{"compound": "NaGeBiTe3", "space_group": "#156", "method": "optB88-vdW", "effective mass of electrons [m_0]": 0.17}
{"compound": "BaTaP2", "space_group": "#166", "method": "rev-vdW-DF2", "mean atomic volume [Å³ per atom]": 22.6}
{"compound": "MgLa2CrO6", "space_group": "#148", "system": "+1.6% biaxial strain in the (0001) plane", "method": "revTPSS", "theoretical electronic band gap [eV]": 0.00}
{"compound": "Zr2NbReS8", "space_group": "#44", "system": "+1.5% uniaxial strain along [001], other dimensions held", "method": "rVV10", "electronic density of states near the Fermi level (within about 0.4 eV) [states/eV per atom]": 0.328, "strain-induced change in total energy [meV/atom]": 2.090, "uniaxial stress (+ tensile, − compressive) [GPa]": 2.157}
{"compound": "ZrNiSi", "space_group": "#189", "method": "PET-OMat-S (machine-learned potential)", "formation enthalpy [eV per atom]": -0.83}
{"compound": "VMnCoGe", "space_group": "P4mm", "method": "BLYP+SOC", "electronic density of states near the Fermi level (within about 0.2 eV) [states/eV per atom]": 0.833}
{"compound": "In3S4", "space_group": "#12", "method": "DFT-PBEsol", "theoretical electronic band gap [eV]": 0.00}
{"compound": "LaTeF", "space_group": "#129", "method": "SevenNet-l3i5 (machine-learned potential)", "formation enthalpy [eV per atom]": -2.75}
{"compound": "La2YO2", "space_group": "#139", "system": "+3.6% uniaxial strain along [100]", "method": "DFT-PBEsol", "theoretical electronic band gap [eV]": 0.00}
{"compound": "MnPtAg2", "space_group": "#123", "system": "at 2.5 GPa", "method": "BEEF-vdW", "electronic density of states near the Fermi level (within about 0.2 eV) [states/eV per atom]": 0.380, "mean magnitude of the group velocity on the Fermi surface [10⁵ m/s]": 5.408, "near-EF spin polarization [%]": -35.52, "largest local magnetic moment (spin contribution) [μ_B]": 4.168}
{"compound": "K2AgMnBr6", "space_group": "#12", "system": "no spin", "method": "DFT (r2SCAN)", "unit-cell parameter a [Å]": 12.62, "b [Å]": 7.295, "length of lattice vector c [Å]": 7.556, "density ρ [g/cm3]": 4.233, "average nearest-neighbor distance [Å]": 2.660}
{"compound": "TaWMo2Co12", "space_group": "#187", "method": "DFT-PBEsol", "unit-cell parameter a [Å]": 5.052, "length of lattice vector c [Å]": 8.095, "density ρ [g/cm3]": 11.73, "average nearest-neighbor distance [Å]": 2.452}
{"compound": "Co3Cu3Sn2", "space_group": "#38", "method": "PET-OMat-S (machine-learned potential)", "lowest zone-centre optic mode frequency (negative when imaginary) [cm-1]": 84.79}
{"compound": "In2AlGa5P6Bi2", "space_group": "#6", "method": "PET-MAD-S 1.6 (machine-learned potential)", "mean atomic volume [Å³ per atom]": 24.3}
{"compound": "CH3N3O2S", "space_group": "P-1", "system": "+2% uniaxial strain along [001]", "method": "r²SCAN+rVV10", "effective mass of electrons [m_0]": 5.05}
{"compound": "Hf6ZrTiN2", "space_group": "#123", "method": "DFT (r2SCAN)", "unit-cell parameter a [Å]": 4.472, "length of lattice vector c [Å]": 8.953, "density ρ [g/cm3]": 11.48, "average nearest-neighbor distance [Å]": 2.415}
{"compound": "ZrNbC", "space_group": "#164", "system": "at 2.5 GPa", "method": "DFT (LDA)", "electronic density of states near the Fermi level (within about 0.4 eV) [states/eV per atom]": 0.751}
{"compound": "LuF3", "space_group": "P63/m", "method": "PBEsol+U", "mean atomic volume [Å³ per atom]": 12.5}
{"compound": "NbMoAl6", "space_group": "#123", "system": "-4.5% uniaxial strain along [001]", "method": "optB88-vdW", "electronic density of states near the Fermi level (within about 0.2 eV) [states/eV per atom]": 0.499, "strain-induced change in total energy [meV/atom]": 23.25, "uniaxial stress (+ tensile, − compressive) [GPa]": -10.99}
{"compound": "YAuO2", "space_group": "#194", "system": "+1% biaxial strain in the (0001) plane, other dimensions held", "method": "HSE06@PBE", "theoretical Eg (direct) [eV]": 3.455}
{"compound": "Co6Li2CdSi3", "space_group": "#65", "system": "on the lattice of Co6Zn2CdSi3", "method": "EV93", "remark": "doubtful: the cells may be in different spin or electronic states, so their differences needn't come from the stated change", "electronic density of states near the Fermi level (within about 0.4 eV) [states/eV per atom]": 0.743}
{"compound": "Ga8Te3Se5", "space_group": "#156", "system": "+3% biaxial strain in the (0001) plane", "method": "rev-vdW-DF2", "mean atomic volume [Å³ per atom]": 28.2}
{"compound": "Nb3WPt8", "space_group": "#71", "method": "HSE12s", "theoretical electronic band gap [eV]": 0.00}
{"compound": "Nb2Ti3Cu4", "space_group": "#164", "method": "SevenNet-l3i5 (machine-learned potential)", "remark": "without LO-TO splitting", "highest optical phonon frequency at Γ [cm-1]": 211}
{"compound": "RbAuF6", "space_group": "R-3", "method": "DFT-PBEsol", "mean atomic volume [Å³ per atom]": 16.1}
{"compound": "Sc3FeO6", "space_group": "R-3", "method": "PBEsol+DMFT", "remark": "not the ground state", "maximum long-time d-shell magnetic moment in the paramagnetic phase [μ_B]": 4.705, "instantaneous d-shell moment (maximum over sites) [μ_B]": 4.732}
{"compound": "HgInTeI", "space_group": "#156", "system": "+1.6% biaxial strain in the (0001) plane", "method": "MACE-MPA-0+D3(BJ) (machine-learned potential)", "strain-induced change in total energy [meV/atom]": 2.462, "⟨σ∥⟩ (tension positive) [GPa]": 0.670}
{"compound": "vanadium(III) fluoride", "space_group": "#221", "system": "spins 90° spiral", "method": "hybrid DFT (HSE06)", "remark": "doubtful: the cells may be in different spin or electronic states, so their differences needn't come from the stated change", "total energy difference ΔE relative to the FM-initialised state [meV per V atom]": -89.48}
{"compound": "Ga3Al5PAs7", "space_group": "#6", "method": "MACE-MPA-0 (machine-learned potential)", "formation enthalpy [eV per atom]": -0.45}
{"compound": "Ni5TlP", "space_group": "#123", "method": "DFT (r2SCAN)", "density ρ [g/cm3]": 10.09, "average nearest-neighbor distance [Å]": 2.333, "unit-cell parameter a [Å]": 3.674, "length of lattice vector c [Å]": 6.444, "average Tl-site bond length (12 nearest neighbors) [Å]": 2.658}
{"compound": "TaTi3C2Al2", "space_group": "#25", "system": "on the lattice of TaTi3C2Si2", "method": "MS0", "electronic density of states near the Fermi level (within about 0.2 eV) [states/eV per atom]": 0.748}
{"compound": "MgLi2GeSe4", "space_group": "#121", "method": "DFT (LDA)", "remark": "doubtful: it includes the strain energy of another functional's geometry", "formation enthalpy [eV per atom]": -0.88}